First-principles data

PBEsol on HSE06 geometries run on ordered Hf0.5Zr0.5O2 [Pc, #7], Al at the Hf position complexed with Ti at the Hf position, polar orthorhombic phase, Hf and Zr in alternate (001) planes, charge 0, spin 1/2, about C1 symmetry, nucleus: Ti with 7 O at 1.84 to 2.71 Å, part of the defect, 2.71 Å from the atom with the most spin (remark: not checked against measurements; a lower, rearranged state exists) finished: quadrupole coupling eQVzz/h of ⁴⁷Ti = 45.0 MHz
PBEsol on HSE06 geometries run on diamond cubic silicon, Ti interstitial, charge 0, spin 1, about C3v symmetry, nucleus: Ti with 10 Si at 2.43 to 2.78 Å, part of the defect and with the most spin (remark: not checked against measurements; the ground state is unsure) finished: quadrupole coupling eQVzz/h of ⁴⁷Ti = -7.11 MHz
r2SCAN on HSE06 geometries run on rutile titanium dioxide [P4_2/mnm, #136], Ir at the Ti position, charge +3, spin 1, about D2h symmetry, nucleus: Ti with 6 O at 1.91 to 2.09 Å, 3.65 Å from the atom with the most spin, mean of 4 alike (remark: not checked against measurements; the ground state is unsure) finished: quadrupole coupling eQVzz/h of ⁴⁷Ti = -22.1 MHz
DFT-HSE06 run on ferroelectric orthorhombic hafnium oxide, Ti at the Hf position complexed with an O monovacancy, charge -2, spin 1, on the O site with 4 Hf at a mean 2.18 Å, about C1 symmetry, nucleus: Ti with 6 O at 2.19 to 2.36 Å, part of the defect and with the most spin (remark: not checked against measurements; the electron may be partly the host's own) finished: quadrupole coupling eQVzz/h of ⁴⁷Ti = -26.9 MHz, field-gradient asymmetry η = 0.53
r2SCAN on HSE06 geometries run on tetragonal strontium titanate [I4/mcm, #140], W at the Ti position, charge +1, spin 1/2, about C1 symmetry, nucleus: Ti with 6 O at 1.89 to 2.00 Å, 3.92 Å from the atom with the most spin (remark: not checked against measurements; some of the distortion may be the host's own) finished: quadrupole coupling eQVzz/h of ⁴⁷Ti = 8.35 MHz
DFT-HSE06 run on monoclinic gallium oxide, Ti at the Ga position complexed with a Ga monovacancy, charge +1, spin 1/2, on the Ga site with 4 O at a mean 1.84 Å and the Ga site with 4 O at a mean 1.84 Å, about C2 symmetry, nucleus: Ti with 6 O at 1.86 to 2.05 Å, part of the defect, 3.67 Å from the atom with the most spin (remark: not checked against measurements; the ground state is unsure; may be spin-contaminated) finished: quadrupole coupling eQVzz/h of ⁴⁷Ti = 18.5 MHz, field-gradient asymmetry η = 0.86
DFT-HSE06 run on wurtzite aluminum nitride, Sc at the Al position complexed with Ti at the Al position, charge 0, spin 1/2, about Cs symmetry, nucleus: Ti with 4 N at 1.96 to 2.04 Å, part of the defect and with the most spin (remark: not checked against measurements) finished: quadrupole coupling eQVzz/h of ⁴⁷Ti = -34.0 MHz, field-gradient asymmetry η = 0.11